Within LDA on r2SCAN+rVV10 geometries, an isolated slab of 6 cation layers cleaved from bulk rutile SnO2 (P42/mnm) along the (110) plane (p(2×1), clean surfaces, 2 substitutional In at Sn sites with 1 O vacancy per 43 Å² cell, dopants in the middle of the film) (remark: not checked against measurements) is found to have a solution energy (taking up bixbyite In2O3 and giving off rutile SnO2) of 1.128 eV per In and an absolute difference in vacuum-level step between the doped and undoped films of 0.01 eV.

A Ta atom (bonded to 6 N at 1.78 to 2.54 Å; bonded to the added N; in the electrode's outer plane) at interstitial N (2.0 Å into the amorphous SiO2 from the electrode's outer plane) in a stack of TaN(001)/a-SiO2/TaN(001) stack with 4.0 extra O atoms per nm² was studied in r2SCAN (remark: one small model of the interface; atoms move off their sites), where its tantalum net charge from Bader partitioning of the ground-state density equals 2.38 e.

An ordered monolayer of the alcohol C10H5F17O (R-OH → RO* + ½ H2, R = 1H,1H,2H,2H-perfluorodecyl) on bare Pt(111) was studied in BEEF-vdW on rev-vdW-DF2 geometries (remark: this kind of calculation missed its lab check), where its packing density with the lowest energy per molecule among 2.5, 3 and 3.75 equals 2.50 molecules/nm².

Within LAK on r2SCAN geometries, an O atom (bonded to 4 In and 1 Zn; to 3 In and 1 Zn without the defect; 3.93 Å from the defect) at interstitial H (charge -1; as a hydroxyl; nearest metals In at 2.6 Å, In at 2.8 Å, In at 2.8 Å, In at 2.8 Å and In at 3.2 Å) in amorphous In-Zn-O with In:Zn = 2:1 (remark: such values missed their lab check; a learned potential made the glass; it may ionize in a larger cell; metals trap two of the electrons, and in HSE06 such forms are almost never as stable as charge +1; includes a lasting rearrangement of the glass) is found to have a ¹⁷O quadrupolar coupling constant C_Q of 1.97 MHz.

Within TASK on r2SCAN geometries, ZnSe (F-43m) with 6.25% of the Zn atoms replaced by Cu (1.4×10²¹ cm⁻³) (periodic dopants in the neutral charge state, lattice vectors of the r2SCAN-relaxed undoped host, spin-orbit effects omitted) (remark: not checked against measurements; its carriers are neither clearly free nor bound) is found to have a magnetic moment per impurity atom of 0.93 μB, a Cu magnetic moment of 0.29 μB and a local magnetic moment on the neighbors of Cu of 0.26 μB.

Within r2SCAN, an In atom (bonded to 5 O; 3.07 Å from the defect) at interstitial H (charge -1; as a hydroxyl; nearest metals Ga at 2.5 Å, In at 2.7 Å, Ga at 2.7 Å, Ga at 2.9 Å and Ga at 2.9 Å) in amorphous In-Ga-O with In:Ga = 1:5 (remark: not checked against measurements; a learned potential made the glass; metals trap two of the electrons, and in HSE06 such forms are almost never as stable as charge +1; without the cell's charged background, about 0.2 eV higher per unit of positive charge; with the core hole its sign may differ) is found to have an In 1s binding energy shift in the initial-state approximation, relative to the In mean in the pristine film of -0.08 eV and an initial-state indium 1s core-electron binding energy minus that of the same atom without the defect of -0.17 eV.

Within DD-PBE0 on HSE06 geometries, a defect pair of gallium-site lithium and gallium-site lithium in monoclinic gallium oxide (charge -1, spin 1/2, on the Ga site with 4 O at a mean 1.84 Å and the Ga site with 4 O at a mean 1.84 Å, about C2 symmetry, nucleus: Li with 4 O at 1.87 to 2.10 Å, part of the defect, 1.91 Å from the atom with the most spin, mean of 2 alike) (remark: the sign means little, as η is near 1) is found to have a CQ(⁷Li) of -0.24 MHz.

The etch step (*O)SiF3 + Cl(g) → *O• + SiClF3(g) (Cl• breaking the last Si-O back bond, from the Si side; once the site has reacted with 1 HF) on a-SiO2 with an areal fluorine density of 4.1×10¹⁴ cm⁻² (Si site with initial d(Si–F) = 1.56, 1.56, 1.57 Å and d(Si–O) = 1.60 Å, 1.45 nm² supercell) was studied in transition-state theory on r2SCAN+rVV10 (remark: this method missed its lab check on barriers; one patch of a glass that a learned potential made; one site of one small amorphous model; semilocal DFT tends to lower or remove radicals' barriers; the products lie above the transition state; the surface is metastable, as it has a lower form; without the halogen atom's spin-orbit coupling), where its log10 of the rate per vacant site in s⁻¹ for barrier crossing from the gas phase, 1 Torr and 25 °C equals -9.5, its log10 of the rate per vacant site in s⁻¹ for barrier crossing from the gas phase, 1 Torr and 250 °C equals -3.8 and its log10 of the rate per vacant site in s⁻¹ for barrier crossing from the gas phase, 1 Torr and 600 °C equals -0.7.

Within HSE06, an O atom (bonded to 1 Si at 1.60 Å and 1 P at 1.61 Å with an angle of 146°; bonded to the added P; 2.9 Å into the amorphous SiO2 from the interface) at a Si dangling bond (backed by three O) with P in place of the Si (charge 0; 4.3 Å into the amorphous SiO2 from the interface) in a stack of SiO2/Si(110) (remark: one small model of the interface) is found to have a ground-state O partial charge from intrinsic atomic orbitals of -0.87 e.

the gas-phase protolysis MoHCp(CO)3 + HCl → MoHCl(CO)3 + CpH was studied in transition-state theory with Eckart tunneling on ωB97M-V//ωB97X-D3(BJ) (remark: this method missed its lab check on rates), where its log₁₀ of the rate coefficient in cm³ molecule⁻¹ s⁻¹ at 100 °C in the high-pressure limit equals -35.1, its log₁₀ of the rate coefficient in cm³ molecule⁻¹ s⁻¹ at 200 °C in the high-pressure limit equals -30.4, its log₁₀ of the rate coefficient in cm³ molecule⁻¹ s⁻¹ at 300 °C in the high-pressure limit equals -27.3 and its log₁₀ of the rate coefficient in cm³ molecule⁻¹ s⁻¹ at 400 °C in the high-pressure limit equals -25.1.

SiH3CH3 adsorbed on Si-terminated Mo3Si(110) precovered with 17.7 F per nm² (1.35 nm² cell) was studied in rev-vdW-DF2 (remark: this method missed its lab check on clean surfaces; the surface itself rearranges; it binds differently on the clean surface), where its change in adsorption energy relative to the clean surface (positive = weaker binding) equals 1.18 eV.

Within r2SCAN on r2SCAN+rVV10 geometries, a C atom (in C3H9Si; bonded to 3 H and Si; C-Si 1.90 Å) of reacted SiMe3Cl (split into C3H9Si (on O) and Cl (on Hf)) on bare amorphous HfO2 (coverage 0.84 per nm²) (remark: one small patch, and a learned potential made the glass; other products may be lower) is found to have an atoms-in-molecules (AIM) charge on C in the ground state of -0.69 e, a final-state partial charge on C from Bader analysis, including the charge of the core hole of -1.38 e and an adsorbate's uptake of Bader electrons in response to core ionisation (overstates the charge transfer) of 0.14.

InMe3 adsorbed on fluorinated rutile GeO2(110), with 5.6 terminal F and 5.6 bridging F per nm² (associative (non-dissociative) adsorption at 0.93 nm⁻²) was studied in r2SCAN+rVV10 (remark: partly dissociated, with a bond stretched by over 18%; the gap nearly closes, so it's sensitive to the cell and method; at best metastable, as a reacted form is lower in r2SCAN+rVV10), where its Ec^nl contribution to E_ads equals -0.36 eV.

Within HSE06, aluminum-site tungsten in w-aluminum nitride (charge -1, spin 2, about Cs symmetry, nucleus: N with 3 Al at 1.83 to 1.86 Å and 1 W at 2.16 Å, 2.16 Å from the atom with the most spin, mean of 2 alike) (remark: sensitive to the k-mesh; the sign means little, as η is near 1) is found to have a ¹⁴N nuclear quadrupole coupling constant of -0.35 MHz and a nuclear quadrupole coupling asymmetry η of 0.99.

An O atom (bonded to 3 In and 1 Ga; 3.95 Å from the defect) at interstitial H (charge -1; as a hydroxyl; nearest metals In at 2.6 Å, In at 2.6 Å, In at 2.7 Å, Ga at 3.1 Å and In at 3.1 Å) in amorphous In-Ga-Zn-O (In:Ga:Zn = 4:1:1) was studied in HSE06 on r2SCAN geometries (remark: such values missed their lab check; a learned potential made the glass; metals trap two of the electrons, and in HSE06 such forms are almost never as stable as charge +1; includes a lasting rearrangement of the glass), where its ¹⁷O quadrupolar coupling constant C_Q equals -3.18 MHz.

gaseous CrCp(CO)(NO) (name: carbonyl(cyclopentadienyl)(nitrosyl)chromium) was studied in PBE0-D3(BJ)//ωB97X-D3(BJ) (remark: not checked against measurements), where its ionization energy without geometry relaxation equals 7.33 eV, its EA (vertical) equals 0.79 eV, its EA (adiabatic) equals 1.12 eV and its vertical electron detachment energy of the anion equals 1.33 eV.

RhCl(CO)(ads) → RhCl(ads) + CO(ads) on O-covered Rh(211), initial O coverage 15.0 atoms nm⁻² (surface cell area 1.07 nm²) was studied in RPBE//rev-vdW-DF2 (remark: the surface itself rearranges; the layer rearranges into a higher form than its reference, and a lower one may exist; the search may have missed a lower arrangement of the layer), where its ETS − EIS, with the adsorbed reactant as initial state equals 2.30 eV.

Within r2SCAN+rVV10 on rescaled PBEsol geometries, atomic Si_ads on the (111) face of copper (Cu) in Fm-3m (close-packed B step (triangular riser) of the non-reconstructed (332) vicinal face, 11.7 Å terrace width, Si line density 1 per 7.6 Å of step) (remark: this method missed its lab check) is found to have an E_terrace − E_step (total energies at the most stable site of each kind, positive if the step is preferred) of 0.90 eV, a change in step energy per unit length on moving Si from the terrace to the step of -119 meV/Å, a log10 enrichment factor of the preferred step site over the preferred terrace site from dilute-limit Boltzmann statistics at 25 °C of 15.2, a log10 enrichment factor of the preferred step site over the preferred terrace site from dilute-limit Boltzmann statistics at 200 °C of 9.6 and a log10 enrichment factor of the preferred step site over the preferred terrace site from dilute-limit Boltzmann statistics at 400 °C of 6.7.

Within rev-vdW-DF2//r2SCAN+rVV10, the reaction Cu* + PMe3(g) → Cu(PMe3)* at a top Cu atom (originally bonded to 3 Br) on CuBr(110) (1.78 nm² cell) (remark: not checked against measurements; the whole slab distorted, so it may not be the real surface) is found to have a reaction energy ΔE for taking up the ligand of -1.36 eV.

Within r2SCAN, nickel diffusing interstitially in tungsten (W) in Pm-3n (remark: not checked against measurements) is found to have a transition-state solution energy of Ni, highest saddle, vs. elemental bulk Ni of 5.46 eV.

Rh on C's site in MoC in P-6m2 was studied in PBEsol on r2SCAN geometries (remark: not checked against measurements), where its dissolution energy of Rh with bulk Rh and diamond as reference states equals 6.54 eV.

palladium silicide (Pd2Si) in P-62m (Fe2P-type, uniaxial tension along [10-10], other stress components relaxed) was studied in r2SCAN (remark: past the first instability in r2SCAN), where its lateral strain in the [-12-10] direction at 50% elongation equals -3.1 %, its lateral strain in the [-12-10] direction at 52.5% elongation equals -2.7 % and its lateral strain in the [-12-10] direction at 55% elongation equals -2.1 %.

SiH3SiHSiH3 on Co/Si-terminated CoSi(100) in the presence of preadsorbed silicon (13.7 × 10¹⁴ atoms/cm²) (surface cell area 1.17 nm²) was studied in RPBE//rev-vdW-DF2 (remark: the same calculation in rev-vdW-DF2 missed its lab check on clean surfaces), where its E_f (vs. SiH4(g), H2(g)) equals -0.39 eV and its change in adsorption energy relative to the clean surface (positive = weaker binding) equals 1.78 eV.

Within r2SCAN, an O atom (bonded to 2 Ga and 1 Zn; 3.34 Å from the defect) at an O vacancy with one H 2.5 Å away (charge -1; as H on metal; the missing O was bonded to 2 Ga and 2 Zn; the metals nearest to the vacant site are Zn at 1.6 Å, Ga at 2.1 Å, Ga at 2.2 Å, Zn at 2.4 Å and Ga at 3.6 Å) in amorphous Ga-Zn-O with Ga:Zn = 2:1 (remark: not checked against measurements; a learned potential made the glass; metals trap two of the electrons; without the cell's charged background, about 0.2 eV higher per unit of positive charge; with the core hole its sign may differ) is found to have an O 1s binding energy shift in the initial-state approximation, relative to the O mean in the pristine film of 0.10 eV and an initial-state oxygen 1s core-electron binding energy minus that of the same atom without the defect of 0.13 eV.

A Ga atom (bonded to 5 O; to 4 O without the defect; 3.81 Å from the defect) at an O vacancy (charge +2; the missing O was bonded to 1 Ga and 2 Zn; nearest metals Zn at 1.8 Å, Zn at 1.8 Å, Ga at 2.9 Å, Zn at 3.1 Å and Zn at 3.5 Å) in amorphous Ga-Zn oxide (Ga:Zn = 1:5) was studied in HSE06 on r2SCAN geometries (remark: such values missed their lab check; a learned potential made the glass; the sign means little, as η is near 1), where its ⁷¹Ga quadrupolar coupling constant C_Q equals -12.0 MHz.

Within DD-PBE0 on HSE06 geometries, a defect pair of oxygen-site fluorine and aluminum-site lanthanum in α-alumina in R-3c (charge 0, spin 1/2, about C1 symmetry, nucleus: O with 4 Al at 1.86 to 2.07 Å, 2.03 Å from the atom with the most spin) (remark: this charge is never the stable one) is found to have an isotropic ¹⁷O hyperfine constant A_iso of -104 MHz, a uniaxial hyperfine constant b of the oxygen-17 nucleus (A∥ = a + 2b) of -8.01 MHz, a ¹⁷O quadrupolar coupling constant CQ of 2.66 MHz and a spin-up minus spin-down electron count in the atom's Voronoi cell of 0.075 electrons.

Within rev-vdW-DF2//r2SCAN+rVV10, initially bare 4H-SiC(11-20) after adsorption of 0.9 HF per nm² (1.07 nm² surface cell) (remark: r2SCAN+rVV10 missed its lab check on level shifts) is found to have a modification-induced vacuum level shift, measured against the potential deep inside the slab of 0.04 eV.

inward migration of atomic oxygen at the (111) surface of palladium (oxygen at 1.7 atoms per nm², moving from its lowest energy minimum at depths up to 2.15 Å to its lowest at depths of 2.15 to 4.3 Å) was studied in BEEF-vdW on rescaled rev-vdW-DF2 geometries (remark: not checked against measurements; not the effective barrier, as the route passes a lower minimum that would trap the atom), where its ETS − EIS without zero-point energy equals 0.95 eV.

the dissociation of SiH2I2* into SiH2I* and I* on the Si-terminated (112) surface of tetragonal MoSi2 precovered with 5.6 I atoms/nm² (surface cell area 1.24 nm²) was studied in rev-vdW-DF2 (remark: this method missed its lab check on clean surfaces' barriers; the barrier may be far too high, as the path may not begin at the reactant's lowest pose; the surface itself rearranges; the layer rearranges into a higher form than its reference, and a lower one may exist; the search may have missed a lower arrangement of the layer), where its apparent activation energy relative to the gas-phase reactant equals 0.76 eV.

the reactant complex of the gas-phase abstraction Cu(P(CH3)3)(acac) + Cl → Cu(P(CH2)(CH3)2)(acac) + HCl (doublet; acac: acetylacetonate) was studied in ωB97X-D3(BJ), where its d(C–H) for the bond broken by the reaction equals 1.10 Å, its Mayer bond order of the C–H bond broken in the reaction equals 0.93, its Cl-H bond distance (bond that forms during the reaction) equals 2.86 Å and its Mayer bond index of the Cl-H bond that the reaction creates equals 0.02.

Within HSE06, Al on Y's site next to interstitial O in cubic Y2O3 in Ia-3 (in its lowest form at each charge) (remark: not checked against measurements) is found to have a change in charged-state formation energy at EF = VBM, q = -2, hydrostatic ΔV/V = -1.5% of 93 meV, a change in charged-state formation energy at EF = VBM, q = -2, hydrostatic ΔV/V = +1.5% of -98 meV, a strain-induced change in formation energy of the defect in charge state -2 with the Fermi level at the valence band maximum, most favourable orientation, (001) biaxial strain of -2% of 28 meV, a strain-induced change in formation energy of the defect in charge state -2 with the Fermi level at the valence band maximum, most favourable orientation, (001) biaxial strain of +2% of -282 meV, an E_form(ε = -1%) − E_form(ε = 0), uniaxial σ ∥ [110], q = -2, EF = EV, lowest-energy orientation of -56 meV and an E_form(ε = +1%) − E_form(ε = 0), uniaxial σ ∥ [110], q = -2, EF = EV, lowest-energy orientation of -114 meV.

Within rev-vdW-DF2, Rh substituting for one Si atom at a depth of 2.6 Å in Si-terminated RhSi(011) (MnP structure) (c > a > b cell setting) is found to have a Rh height above the topmost atoms of the clean surface of -2.32 Å, a deviation of the rhodium atom from the regular lattice position of 0.30 Å, a nearest-neighbor Rh–Si distance of 2.40 Å, a nearest Rh–Rh distance for the Rh atom of 2.60 Å, a partial charge on Rh from Bader analysis of -0.40 e and a maximum relaxation distance of any host atom of 0.52 Å.